{"formula": "AlGaS2Se", "sg": "Cmc21", "case": "+1.6% biaxial strain in the (010) plane", "xc": "HSE06+D3", "electron band mass [mₑ]": 0.42}